When the first transition state in the aqueous cleavage of the Si-Si bond of Si(SiH3)3-SiH3 (a cluster model of silicon) by OH⁻ (3 further explicit waters, etchant at 1 mol/L, direct path with no adduct; at this point: Si-O forms, Si-Si breaks and H transfer) is calculated with B3LYP-D4/C-PCM, the Si–Si(leaving group) distance is 2.406 Å, the absolute value of the imaginary frequency is 120 1/cm, the incipient Si–O bond length is 2.308 Å and the ∠(forming bond, bond to LG) is 179 deg. We ran B3LYP-D4/C-PCM on the first intermediate in the aqueous cleavage of the Si-Si bond of Si(OH)3-SiH3 (a cluster model of silicon) by F⁻ (3 further explicit waters, etchant at 1 mol/L, associative path; at this point: adduct) and found that its Si–Si(leaving group) distance is 2.357 Å, its d(Si–F) of the new bond is 1.794 Å and its angle between the newly bound group and the leaving group at the reaction center is 85 deg. When the intermediate in the aqueous cleavage of the Si-Si bond of Si(SiH3)(OH)2-SiH3 (a cluster model of silicon) by HO2⁻ (keeping its O-O bond) (3 further explicit waters, etchant at 1 mol/L, associative path; at this point: adduct) is calculated with B3LYP-D4/C-PCM, the Si–Si(leaving group) distance is 2.398 Å. We ran B3LYP-D4/C-PCM on the first intermediate in the aqueous cleavage of the Si-Si bond of SiH3-SiH3 (a cluster model of silicon) by F⁻ with NH4⁺ (3 further explicit waters, etchant at 1 mol/L, its parts already together, associative path; at this point: adduct) and found that its Si–Si(leaving group) distance is 2.347 Å, its d(Si–F) of the new bond is 1.960 Å and its angle between the newly bound group and the leaving group at the reaction center is 90 deg. We ran B3LYP-D4/C-PCM on the second transition state in the aqueous cleavage of the Si-Si bond of Si(OH)3-SiH3 (a cluster model of silicon) by water (6 further explicit waters, in pure water, associative path; at this point: Si-Si breaks and H transfer) and found that its Si–Si(leaving group) distance is 3.083 Å and its absolute value of the imaginary frequency is 129 1/cm. We ran B3LYP-D4/C-PCM on the intermediate in the aqueous oxidation of the Si-Si bond of Si(OH)-Si across the dimer of a nine-atom cage cut from Si(100) and capped with H (a cluster model of silicon) by HO2⁻ (3 further explicit waters, etchant at 1 mol/L, multistep oxidation; at this point: adduct) and found that its Si–Si(leaving group) distance is 2.391 Å. We ran B3LYP-D4/C-PCM on the first intermediate in the aqueous cleavage of the Si-Si bond of SiF3-SiH3 (a cluster model of silicon) by OH⁻ (3 further explicit waters, etchant at 1 mol/L, associative path; at this point: adduct) and found that its Si–Si(leaving group) distance is 2.346 Å, its d(Si–O) of the new bond is 1.856 Å and its angle between the newly bound group and the leaving group at the reaction center is 92 deg. We ran B3LYP-D4/C-PCM on the first transition state in the aqueous cleavage of the Si-Si bond of Si(SiH3)2(OH)-SiH3 (a cluster model of silicon) by HF (2 further explicit waters, etchant at 1 mol/L, associative path; at this point: Si-F forms and 2 H transfers) and found that its Si–Si(leaving group) distance is 2.356 Å, its absolute value of the imaginary frequency is 515 1/cm, its incipient Si–F bond length is 1.939 Å and its ∠(forming bond, bond to LG) is 85 deg. We ran B3LYP-D4/C-PCM on the first transition state in the aqueous cleavage of the Si-Si bond of SiH(OH)-SiH2 in the ring SiH(OH)(SiH2)4 (a cluster model of amorphous silicon) by water (3 further explicit waters, in pure water, direct path with no adduct; at this point: Si-O forms, Si-Si breaks and H transfer) and found that its Si–Si(leaving group) distance is 3.067 Å, its absolute value of the imaginary frequency is 88 1/cm, its incipient Si–O bond length is 1.729 Å and its ∠(forming bond, bond to LG) is 177 deg. We ran B3LYP-D4/C-PCM on the second intermediate in the aqueous cleavage of the Si-Si bond of SiH(OH)-Si on an edge of a ten-atom cage cut from silicon and capped with H, as on a (100) face (a cluster model of silicon) by HF (3 further explicit waters, etchant at 1 mol/L, associative path; at this point: with the bond broken and a new group on the center) and found that its Si–Si(leaving group) distance is 4.247 Å, its d(Si–F) of the new bond is 1.636 Å and its angle between the newly bound group and the leaving group at the reaction center is 111 deg. When gaseous Si2Cl6 is calculated with PBE0-D3(BJ), the Si-Si distance (centre to ligand) is 2.329 Å, the interatomic distance between the central silicon atom and the chlorine atom of the ligand is 2.032 Å, the partial charge on the central Si from IAO population analysis is 0.85 e and the QTAIM atomic charge q(Si) at the central atom is 2.22 e. When the transition state for the oxidative addition reaction NiCl2 + Si2H6 → Ni(SiH3)2Cl2 in the gas phase (singlet path) is calculated with ωB97X-D3(BJ) (remark: spin-contaminated), the Si···Si distance (breaking bond) is 2.49 Å, the breaking Si···Si Mayer bond order is 0.58 and the d(Ni–Si) of the forming bond is 2.35 Å.